* BiAlS3 (space group P2_1/m): PET-OMat-S (machine-learned potential) (remark: without LO-TO splitting) highest zone-center phonon 408 cm-1